DFT results

## α-cristobalite SiO<sub>2</sub>(101) surface with 4.9 single silanol groups per nm², band of the symmetric C-H stretch of CH3 bonded to C (4 modes per cell) at the reacting site after the step O-SiMe3* + [AlMe2(OiPr)]2 → O-Al2Me3(OiPr)2* + SiMe4 (earlier: SiMe3(NMe2) binds at O-H and loses NMe2 as HNMe2), 1.6 nm² cell
rev-vdW-DF2 results
remark: not checked against measurements; the product may have lower forms
out-of-plane IR intensity per cell: 16 km/mol